rutile-type osmium dioxide, +3.6% [110]/[001] shear strain by PBEsol → electron-phonon coupling constant λ 0.697, electrons' mean free path at 300 K 6.145 nm
SrHg2Al2 (I4/mmm, tetragonal) by HSE12s → volume 23.6 Å³/atom